| Crystal | Theory | Remark | Clamped-ion relative permittivity | ε_static |
|---|---|---|---|---|
| a-Zn20.2In11.4Si6.6Mg5.7O56.1 | r2SCAN+rVV10 | a learned potential made the glass | 3.72 | 13.0 |